Calculated properties

Task: estimate the SCAN+rVV10 result for the (100) surface plane of tetragonal LaRu$_2$Si$_2$N (I4/mmm, no. 139) (8.1 Å thin film) (remark: doubtful).
Answer: density of states N(E) averaged over approximately E$_F$ ± 0.2 eV 0.481 states/eV per atom

Task: estimate the r2SCAN result for the (110) surface plane of tetragonal ZrAu$_2$ intermetallic (I4/mmm, no. 139) (5.0 Å thin film).
Answer: density of states N(E) averaged over approximately E$_F$ ± 0.2 eV 0.481 states/eV per atom

Q: What does HSE12s give for the (0001) surface plane of hexagonal MgIn$_2$As$_2$ (magnesium indium arsenide) (P6$_3$/mmc, no. 194) (8.6 Å thin film)?
A: The density of states N(E) averaged over approximately E$_F$ ± 0.2 eV is 0.648 states/eV per atom.

Task: estimate the PBEsol result for the (100) surface plane of orthorhombic Ni$_3$Cu$_2$Ga intermetallic (Cmmm, no. 65) (5.5 Å thin film) (remark: doubtful).
Answer: density of states N(E) averaged over approximately E$_F$ ± 0.2 eV 0.978 states/eV per atom